Simulation summary

transition-state theory on ωB97M-V//r²SCAN+rVV10 run on model SiOCH: methylated a-SiO2, 2.8 Si-CH3 nm⁻², 1.4 OH nm⁻², tricarbonyl(cycloheptatriene)molybdenum adsorbed, 1.45 nm² supercell, gas pressure 10 Pa (remark: not checked against measurements; one patch of a glass that a learned potential made; the slab may have a lower form) finished: lg θeq for molecular adsorption at 250 °C, with no reactions considered = -7.3
transition-state theory on rev-vdW-DF2//r²SCAN+rVV10 run on clean W(110) surface, HfCl4 adsorbed on a full inhibitor layer of N,N-dimethylaniline (bound by PhNMe2 → C8H10N* + ½ H2; 2.0 per nm²), 1.48 nm² supercell, gas pressure 10 Pa (remark: not checked against measurements; with estimated vibrations) finished: lg θeq for molecular adsorption at 250 °C, with no reactions considered = -6.5
transition-state theory on HSE06-D3(BJ)//r²SCAN+rVV10 run on a-Si3N4 with an areal density of 4.3 per nm² for NH2 and 4.3 per nm² for NH, Mo(CO)6 adsorbed on a full inhibitor layer of 1,2,4-triazole (bound by triazole + NH2* → C2H2N3* + NH3; 3.4 per nm²), 1.16 nm² supercell, gas pressure 10 Pa (remark: not checked against measurements; one patch of a glass that a learned potential made; the slab has a lower form; with estimated vibrations) finished: lg θeq for molecular adsorption at 250 °C, with no reactions considered = -6.8
transition-state theory on rev-vdW-DF2//r²SCAN+rVV10 run on clean Ru(0001) surface, tricarbonyl(trimethylenemethane)ruthenium adsorbed on a full inhibitor layer of HCOOH (bound by HCOOH → CHO2* + ½ H2; 7.6 per nm²), 1.57 nm² supercell, gas pressure 10 Pa (remark: not checked against measurements; with estimated vibrations) finished: lg θeq for molecular adsorption at 250 °C, with no reactions considered = -9.7
transition-state theory on r²SCAN+rVV10 run on clean Cu(111) surface, MoCl5 adsorbed on a full inhibitor layer of butanethiol (bound by BuSH → C4H9S* + ½ H2; 6.1 per nm²), less one molecule per cell,, 1.48 nm² supercell, gas pressure 10 Pa (remark: not checked against measurements; each molecule is taken to wait as the bound ion; it binds more strongly between the inhibitors; the adsorbed precursor is ionized, so this holds only at about one per cell; with estimated vibrations) finished: lg θeq for molecular adsorption at 400 °C, with no reactions considered = -0.8
transition-state theory on r²SCAN+rVV10 run on TiN (100), bare, (1-ethyl-1,4-cyclohexadiene)(ethylbenzene)ruthenium adsorbed on a full inhibitor layer of butanal (bound by butanal → C4H7O* + ½ H2; 5.6 per nm²), 1.78 nm² supercell, gas pressure 10 Pa (remark: not checked against measurements; its electronic state is in doubt; with estimated vibrations) finished: lg θeq for molecular adsorption at 250 °C, with no reactions considered = -10.3
transition-state theory on HSE06-D3(BJ)//r²SCAN+rVV10 run on amorphous Al2O3 film surface with an areal OH density of 7.2/nm², bis(ethylcyclopentadienyl)ruthenium adsorbed on a full inhibitor layer of (dimethylamino)trimethylsilane (bound by SiMe3(NMe2) + H* → SiC3H9* + C2H7N; 2.7 per nm²), less one molecule per cell,, 1.11 nm² supercell, gas pressure 10 Pa (remark: not checked against measurements; one patch of a glass that a learned potential made; the slab has a lower form; with estimated vibrations) finished: lg θeq for molecular adsorption at 250 °C, with no reactions considered = -5.1
transition-state theory on rev-vdW-DF2//r²SCAN+rVV10 run on clean Mo(110) surface, tris(tert-butoxy)(hydroxy)silane adsorbed, 1.12 nm² supercell, gas pressure 10 Pa (remark: this method missed its lab check on desorption; crowded by its periodic images; the adsorbed molecule has a nearly broken bond) finished: lg θeq for molecular adsorption at 250 °C, with no reactions considered = -0.7